Calculated properties

Calculations on B5PAs3Sb [R3m, no. 160] with HSE yield a theoretical widest band gap in the vicinity of the Fermi level of 1.131 eV and a theoretical HOMO-LUMO gap of 1.131 eV.

With r2SCAN+D3(BJ), we obtain for a 2D sheet of In4Se3S [Pm, no. 6] (layer count 2) (remark: doubtful) an ionisation energy of 5.9 eV.